Crystal  Space group  experiment  Functional  Remark  Result
tetragonal iron orthosilicate (Fe₂SiO₄)  I-42d  Fe2SiO4 (Pnma): formation enthalpy -343.7 kcal/mol, or -2.129 eV/atom (298 K)  hybrid DFT (HSE06)  -  ΔE_f -2.15 eV/atom
trigonal ZnGaN₂  P3m1  -  DFT (r2SCAN)  -  ΔE_f -0.29 eV/atom
monoclinic Ca₃IrO₆  P2₁/c  -  hybrid DFT (HSE06)  -  max. atomic moment 1.26 Bohr magnetons; magnetization 0.00 T; E(lowest non-FM order) − E(FM) -18 meV per magnetic atom
Au2ZrTiO5  P-1  -  r²SCAN+U  -  ΔE_f -2.30 eV/atom
triclinic DyNiPtO₄  P-1  -  r²SCAN+U  4f moments left out  max. atomic moment 1.67 Bohr magnetons; magnetization 0.25 T; absolute spin polarisation at the Fermi level 80 %; E(lowest non-FM order) − E(FM) 5 meV per magnetic atom
triclinic TiMo₂Te₄  P-1  -  r²SCAN+rVV10  -  volume per atom 23.5 Å3/atom
tetragonal RbNaO  P4/nmm  -  the relaxation of a second structure type (r²SCAN)  -  change in DFT band gap on going to the half-Heusler structure -1.13 eV; volume change on transformation to the half-Heusler structure 15.5 %
orthorhombic ordered Mg₀.₇₅Hg₀.₂₅O(010)  Pmn2₁  -  DFT (r2SCAN)  -  VBM depth below vacuum 6.09 eV